Calculated properties

Crystal & Space group & Case & Theory & Remark & Lowest stable charge [e] \\
\hline
ordered Hf$_{0.5}$Zr$_{0.5}$O$_2$ & P$\bar{1}$ & interstitial Ti atom, an ordered alloy & hybrid DFT (HSE06) & a lower state may be missing; a charge may not be stable; the carriers may be the host's own; this method missed its lab check & -2 \\